Calculated properties

With PBE, we obtain for Sr₄H₄Br₃Cl (I4mm) a ΔHf of -1.47 eV atom⁻¹.